Simulation summary

DFT (LDA) run on TaVS5 [Pm] finished: density of states within about 0.2 eV of the Fermi level = 0.666 states/eV per atom, largest spin moment on one atom = 0.000 μB